{"compound": "Y2Ga4ScAlN8", "space_group": "Amm2, #38", "system": "-2% uniaxial strain along [001]", "method": "HSE", "lattice parameter a [angstrom]": 6.878, "lattice parameter b [angstrom]": 6.793, "unit-cell parameter c [angstrom]": 8.916, "ρ [g/cm3]": 5.108, "avg. NN distance rNN [angstrom]": 1.983, "shortest Sc nearest-neighbour distance [angstrom]": 2.027}
{"compound": "Mo2Ni", "space_group": "I4/mcm, #140", "system": "+0.8% biaxial strain in the (001) plane", "method": "r²SCAN", "lattice parameter a [angstrom]": 5.969, "unit-cell parameter c [angstrom]": 4.745, "ρ [g/cm3]": 9.845, "avg. NN distance rNN [angstrom]": 2.494, "shortest Mo nearest-neighbour distance [angstrom]": 2.555, "longest Mo–neighbour distance in the first coordination sphere [angstrom]": 2.560}
{"compound": "Rb4In4As3P", "space_group": "P1, #1", "method": "GGA-PBEsol", "directional harmonic mean hole mass ⟨1/mh*⟩⁻¹ [m_e]": 0.893}
{"compound": "Sc4SiGeSe2", "space_group": "P2/m, #10", "method": "r²SCAN", "formation energy from the elements [eV/atom]": -1.38}
{"compound": "Rb3NbO4", "space_group": "I-42m, #121", "method": "HSE", "calculated energy band gap [eV]": 4.69}
{"compound": "CoIr3", "space_group": "Pm-3m, #221", "system": "-2.4% biaxial strain in the (001) plane", "method": "vdW-DF-C09", "average DOS within approximately ±0.2 eV of the Fermi level [states/eV per atom]": 1.361, "mean magnitude of the group velocity on the Fermi surface [10⁵ m/s]": 4.177, "E_strained − E_unstrained [meV atom⁻¹]": 27.83, "avg. in-plane stress (+ = tension) [GPa]": -15.50}
{"compound": "Ag2MnSnS4", "space_group": "I-4, #82", "method": "DFT-LDA", "remark": "doubtful: the gap is so narrow that the bands may be inverted", "directional harmonic mean hole mass ⟨1/mh*⟩⁻¹ [m_e]": 0.364}
{"compound": "GaAl2BSb4", "space_group": "Imm2", "method": "PET-OMat-S (machine-learned potential)", "volume per atom [A^3/atom]": 26.9}